[HSE06 on r²SCAN geometries] amorphous phase of InGaZnO4 (3 K/ps quench), O atom (bonded to 1 In, 1 Ga and 2 Zn at 1.82 to 2.31 Å), no defects, quench #5 (remark: such values missed their lab check; a learned potential made the glass): quadrupole coupling C_Q of ¹⁷O = 3.43 MHz
[r²SCAN+rVV10] clean (0001) surface of ruthenium, reaction Ru(chd)(CO)3 → Ru(chd)(CO)2* + CO* (Ru(chd)(CO)3 = tricarbonyl(1,3-cyclohexadiene)ruthenium) at a full inhibitor layer of ethanol (bound by EtOH → C2H5O* + ½ H2; 5.7 per nm²), 1.57 nm² supercell (remark: the inhibitors move aside, over an unknown barrier): Bader charge of the reacting C atom at the transition state = 0.72 e
[DD-PBE0] O_i in a-In-Ga-Zn-O (In:Ga:Zn = 3:1:1), site forming a peroxide O–O dimer in charge state 0, first O bound to In (2.11 Å) and In (2.11 Å), second to Zn (2.06 Å) and In (2.15 Å) (remark: a learned potential made the glass; not checked against measurements, and a related check on crystals missed; a single hole may be bound too weakly; one site in one model; a lower form of another sort isn't counted): transition level below conduction band (0/-1) = 0.39 eV, transition level below conduction band (-1/-2) = 1.89 eV, transition level above valence band (0/-1) = 2.61 eV, transition level above valence band (-1/-2) = 1.11 eV
[LAK on r²SCAN geometries] amorphous In-Ga-Zn oxide (In:Ga:Zn = 1:1:2), O atom (bonded to 1 In, 1 Ga and 1 Zn; 2.75 Å from the defect) at an O vacancy holding two H (charge +2; as one H on metal and a hydroxyl; the missing O was bonded to 1 In, 1 Ga and 2 Zn; nearest metals In at 2.0 Å, Zn at 2.2 Å, Zn at 2.4 Å, Ga at 2.6 Å and Zn at 3.5 Å) (remark: such values missed their lab check; a learned potential made the glass; includes a lasting rearrangement of the glass; the sign means little, as η is near 1): quadrupole coupling C_Q of ¹⁷O = -3.10 MHz
[a collision-limit estimate on ωB97M-V//PBE0-D3(BJ) with Lindemann falloff] gas-phase reaction ZrBr4 → ZrBr3 + Br (remark: not checked against measurements): log10 of an upper bound on the rate constant in s⁻¹ (300 °C, in 100 Pa of N2) = -18.9
[vdW-DF2] MeSH adsorbed on bare Cu(111), coverage 1.14 per nm², intact: shortest bond from adsorbate S to surface Cu = 2.57 Å
[HSE06-D3//r²SCAN+rVV10] iPrOH adsorbed on amorphous SiO2 with 4.1 Si-CH3 per nm², coverage 0.69 per nm², intact (remark: not checked against measurements; one small patch, and a learned potential made the glass): adsorption energy (negative if bound) = -0.57 eV
[PBEsol on r²SCAN+rVV10 geometries] Pca2_1 Hf0.5Zr0.5O2 (111) slab in vacuum (5 cation layers), c-axis polarization, alternating hafnium and zirconium planes, H2O uptake of 6 per 45 Å² per side (remark: not checked against measurements; includes the effect of the field from its faces' net charge): excess energy per surface area (mean of both faces, relative to the crystal and free H2O at 0 K) = -0.746 J/m², energy relative to the bulk monoclinic (P21/c) phase and free H2O at 0 K = -156.0 meV per cation
[transition-state theory on rev-vdW-DF2//r²SCAN+rVV10] Si(001)-2x1:H containing one Ge atom in the subsurface position right below the reaction site, reaction SiCl2(g) + H* → SiHCl2* (insertion in a surface bond) at a surface Si atom, 2.36 nm² surface cell (remark: not checked against measurements): log10 of the rate of crossing the barrier in s⁻¹ (from the gas at 1 Torr, per free site, 400 °C) = 0.1, log10 of the rate of crossing the barrier in s⁻¹ (from the gas at 1 Torr, per free site, 600 °C) = 0.5, log10 of the rate of crossing the barrier in s⁻¹ (from the gas at 1 Torr, per free site, 800 °C) = 0.7, log10 of the rate of crossing the barrier in s⁻¹ (from the gas at 1 Torr, per free site, 1000 °C) = 0.9, log10 of the rate constant of crossing the barrier in s⁻¹ (from the adsorbed state, 400 °C) = 7.5, log10 of the rate constant of crossing the barrier in s⁻¹ (from the adsorbed state, 600 °C) = 8.6
[HSE06 ΔSCF] Al2O3 on (0001) Al0.25Ga0.75N, O atom (bonded to 3 Al at 1.77 to 1.81 Å; 5.4 Å into the amorphous Al2O3 from the interface at the Ga face (0001) of Al0.25Ga0.75N) in a stack (remark: atoms' shifts narrowly missed their lab check; one small model of the interface; the glass has partly ordered): core-level O 1s binding-energy shift (relative to the mean line inside the amorphous Al2O3) = 0.45 eV
[DFT (r2SCAN)] amorphous mixed oxide of indium, gallium and zinc in the atomic proportions 1:3:6, O atom (neighbours Ga at 1.83 Å (which has 4 O), Zn at 2.05 Å (4 O), Zn at 2.20 Å (4 O), In at 2.24 Å (5 O); 3.28 Å from the defect) at an O vacancy (charge +2; the missing O was bonded to 1 Ga and 3 Zn; nearest metals Zn at 2.1 Å, Zn at 2.4 Å, Ga at 2.5 Å, Ga at 2.9 Å and Zn at 3.2 Å) (remark: such values missed their lab check; a learned potential made the glass; the structure isn't a minimum in HSE06; includes a lasting rearrangement of the glass): quadrupole coupling C_Q of ¹⁷O = -2.50 MHz, field-gradient asymmetry η = 0.76
[RPBE//rev-vdW-DF2] Cl adatom layer on TiN(100) terminated by both N and Ti atoms, surface cell area 1.07 nm² (remark: not checked against measurements; a forced packing, past saturation): mean formation energy per adsorbate (13.0 per nm², against Cl2(g)) = -0.68 eV, mean formation energy per adsorbate (14.9 per nm², against Cl2(g)) = -0.10 eV
[rev-vdW-DF2] surface step CHCHCHCHCHO* + O* → CHCHCHCHCO* + OH* on the (0001) face of cobalt (remark: this method missed its lab check): activation barrier from the separately adsorbed reactants = 1.12 eV
[r²SCAN-D4/SMD//B3LYP-D4 with no outer waters and a literature proton hydration energy] the aqueous half-reaction [Fe(CN)6]³⁻ + e⁻ ⇌ [Fe(CN)6]⁴⁻, ligand, in any protonation state: cyanide (remark: the same calculation in ωB97M-V/SMD missed its lab check; the method's mean absolute error on like measurements is 0.26 V; a species' energy may be somewhat high, as it was relaxed in another filling of its open shell): standard reduction potential vs SHE = -0.02 V
[LAK on r²SCAN geometries] amorphous ternary oxide containing indium and zinc in a mole ratio of 1 to 1, Zn atom (bonded to 4 O; 3.78 Å from the defect) at interstitial H (charge -1; as a hydroxyl; nearest metals In at 2.7 Å, In at 2.7 Å, In at 2.9 Å, In at 3.1 Å and Zn at 3.1 Å) (remark: such values missed their lab check; a learned potential made the glass; it may ionize in a larger cell; metals trap two of the electrons, and in HSE06 such forms are almost never as stable as charge +1; includes a lasting rearrangement of the glass): quadrupole coupling C_Q of ⁶⁷Zn = 9.5 MHz
[r²SCAN+rVV10//rev-vdW-DF2] surface step MoO(OH)* + H* → MoO* + H2O* on the (111) face of molybdenum (remark: this method puts whole depositions too far uphill): reaction energy (each species adsorbed separately) = 1.61 eV
[transition-state theory on HSE06-D3(BJ)//r²SCAN+rVV10] a-WO3 with 4.1 OH/nm² (W native oxide model), dicarbonyl(cyclopentadienyl)(ethyl)ruthenium adsorbed, surface cell area 1.46 nm², p = 10 Pa (remark: not checked against measurements; one patch of a glass that a learned potential made): log10 of the equilibrium fractional coverage by the intact molecule, ignoring reactions (250 °C) = -5.9
[r²SCAN-D4/SMD//B3LYP-D4 with 12 explicit outer waters] aqueous half-reaction [CrO2(OH)2] + 2 H2O + 3 H⁺ + 3 e⁻ ⇌ [Cr(OH)3(H2O)3] (remark: the method's mean absolute error on like measurements is 0.30 V; a species often fell apart among outer waters): standard reduction potential vs SHE = 0.90 V
[HSE06 ΔSCF] Hf0.5Zr0.5O2/SiO2 on Si(001), O atom (bonded to 2 Si at 1.62 Å with an angle of 146°; 2.5 Å into the amorphous SiO2 from the Si/SiO2 interface at the channel's upper face) in a stack (remark: atoms' shifts narrowly missed their lab check; one small model of the interface): core-level O 1s binding-energy shift (relative to the mean line inside the amorphous SiO2 on the channel's upper face) = -0.03 eV
[RPBE//rev-vdW-DF2] the reaction CH3CH2CH2CH* → CH3CH2CH2C* + H* on Si-terminated ZrSi2(021) (axes c < a < b): activation barrier from the adsorbed reactant = 0.83 eV
[DFT-PBEsol] the Σ77 (645)[11-2] symmetric tilt grain boundary in diamond-cubic Si (remark: not checked against measurements; may depend on the cell's size): work of separation = 2.40 J/m²
[rev-vdW-DF2//r²SCAN+rVV10] initially bare Al(111), after adsorbing 10.9 H per nm², reaction 1/2 H2(g) → H(surface), 0.83 nm² cell (remark: r2SCAN+rVV10 missed its lab check; a rebuilt layer, which a real surface needn't reach): mean reaction energy (from zero up to this coverage) = 0.09 eV, mean reaction energy (from 7.3 per nm² up to this coverage) = 0.11 eV
[hybrid DFT (HSE06)] orthorhombic GeSe, P atom occupying a Se lattice site: distance from the P atom to its nearest neighbour, Ge (charge -1) = 2.41 Å, displacement of the P atom from the lattice site (charge -1) = 0.13 Å
[DFT (r2SCAN)] amorphous In-Ga-Zn oxide (In:Ga:Zn = 4:1:1), O atom (bonded to 3 In; 2.66 Å from the defect) at an O vacancy holding two H (charge 0; as two H on metals; the missing O was bonded to 4 In; nearest metals In at 2.2 Å, In at 2.2 Å, In at 2.2 Å, In at 2.3 Å and In at 3.7 Å) (remark: not checked against measurements; a learned potential made the glass; includes a lasting rearrangement of the glass; with the core hole its sign may differ): initial-state O 1s binding-energy shift (relative to its element's mean in the defect-free film) = -0.53 eV, initial-state O 1s binding-energy shift (relative to the same atom without the defect) = -0.59 eV
[rev-vdW-DF2] MoF3 adsorbed on Si-terminated Mo3Si(110): shortest bond from adsorbate Mo to surface Mo = 2.45 Å, shortest bond from adsorbate Mo to surface Si = 2.56 Å, shortest bond from adsorbate F to surface Si = 1.74 Å, longest Mo-F bond length within the adsorbate = 2.24 Å
[RPA+rSE@PBEsol//r²SCAN+rVV10] TiCl4 adsorbed on amorphous Al2O3 with 7.2 F per nm², coverage 0.90 per nm², intact (remark: not checked against measurements; partly dissociated, with a bond stretched by over 18%; one small patch, and a learned potential made the glass; the surface is metastable, as it has a lower form; a bond of the surface opens): adsorption energy (negative if bound) = -1.49 eV
[PBE0-D3(BJ)//ωB97X-D3(BJ)] gas-phase dissociative electron attachment e⁻ + W(NtBu)2(NMe2) → W(NtBu)2 + NMe2⁻ (remark: not checked against measurements): thermochemical threshold energy at 0 K = 3.50 eV
[DFT (r2SCAN)] amorphous In-Zn oxide (In:Zn = 2:1), O atom (bonded to 2 In and 1 Zn at 1.87 to 2.17 Å), defect-free, quenched sample 1 (remark: such values missed their lab check; a learned potential made the glass): quadrupole coupling C_Q of ¹⁷O = 5.19 MHz, field-gradient asymmetry η = 0.53
[r²SCAN+rVV10] 2D Ga2S3 monolayer of the α-In2Se3 structure type, uniform polarization reversal at fixed lattice, starting with the fourfold metal below and sixfold above, s is the path length over all atoms (remark: not checked against measurements): height of the middle anion above the metals' mean at s = 0.3 Å = 0.32 Å, height of the middle anion above the metals' mean at s = 0.6 Å = 0.29 Å, height of the middle anion above the metals' mean at s = 0.89 Å = 0.25 Å, height of the middle anion above the metals' mean at s = 1.18 Å = 0.19 Å, height of the middle anion above the metals' mean at s = 1.46 Å = 0.13 Å, height of the middle anion above the metals' mean at s = 1.73 Å = 0.07 Å
[PBE0-D3(BJ)//ωB97X-D3(BJ)] gaseous Co(CO), name: carbonylcobalt (remark: not checked against measurements): vertical electron affinity = 0.76 eV, adiabatic electron affinity = 0.81 eV, anion vertical detachment energy = 0.83 eV
[DFT (LDA)] Ga/Nb-substituted SrTiO3 in the perovskite structure (1 Ti-site Ga and 1 Ti-site Nb per 8 f.u.), lowest-energy configuration found, zero stress, space group P1, pseudocubic axes a ≤ b ≤ c, single-domain response at 0 K and constant strain (remark: the same calculation in r2SCAN+rVV10 missed its lab check; the cell is polar, so this may be a frozen ferroelectric's response; omits the quantum motion that keeps real SrTiO3 non-polar): permittivity between fields of ±1 MV/cm (along c) = 148, polarization induced by 1 MV/cm (along c, in the stiffer sense) = 12.63 μC/cm², energy density stored at 1 MV/cm (along c, in the stiffer sense) = 4.85 J/cm³, polarization induced by 1 MV/cm (along c, in the softer sense) = 13.35 μC/cm², energy density stored at 1 MV/cm (along c, in the softer sense) = 4.97 J/cm³
[DFT (r2SCAN)] O-vacancy defect in a-In-Ga-Zn-O of metal composition In:Ga:Zn = 1:3:2 (atomic), number of atoms: 168, sample index: 1, Fermi level: CBM, reference: ½O2 (remark: a learned potential made the glass; not checked against measurements; corrected for the glass's own relaxation): formation energy at the most stable site (charge +2) = 2.44 eV